Simulation summary

gas-phase reaction SnCl3(acac) → SnCl3 + acac, acac: acetylacetonato by a collision-limit estimate on r²SCAN-D4//PBE0-D3(BJ) (remark: not checked against measurements) -> upper bound on log10(k∞/s⁻¹) at 200 °C -11.9, upper bound on log10(k∞/s⁻¹) at 300 °C -6.3, upper bound on log10(k∞/s⁻¹) at 400 °C -2.3